Computed values

Formula  Symmetry  System  Method  ⁶⁹Ga quadrupolar coupling constant C$_Q$ [MHz]  Integrated spin magnetization in the atom's Voronoi volume [electrons]
wurtzite GaN  P6$_3$mc, #186  vacancy-vacancy pair (V$_{N}$–V$_{Ga}$), charge +1, spin 1/2, about C1 symmetry, nucleus: Ga with 4 N at 1.92 to 1.95 Å, 1.92 Å from the atom with the most spin  PBEsol on HSE06 geometries  -12.8  -0.001